DFT results

An Y_Sn-Na_Sn pair in romarchite (SnO) (charge 0, atom: Na with 4 O at 2.30 to 2.35 Å, part of the defect) was studied in r²SCAN, where its Bader charge of Na (ground state) equals 0.87 e.